First-principles data

formula; case; method; remark; BE(Cu 2p3/2) relative to the Fermi edge with single-line experimental calibration [eV]; Cu 2p3/2 binding energy shift relative to the substrate peak [eV]; Cu 2p3/2 initial-state shift vs. the substrate line [eV]; final-state component of the Cu 2p3/2 CLS (referenced to the substrate line) [eV]
bare Cu(111); "surface Cu atom (bonded to 9 Cu, and to Mo of the adsorbate; 0.1 Å below the adsorbate-free surface's top heavy atom; one of 2 alike) beside the adsorbed product of the step MoO2Cl* → MoO2* + Cl* (earlier: MoO2Cl2 dissociates at its bond to Cl), coverage 1.14 per nm²"; r²SCAN ΔSCF on r²SCAN+rVV10 geometries; "its lab check passed, but had no case like this; the product may have lower forms"; 932.99; 0.19; 0.30; -0.11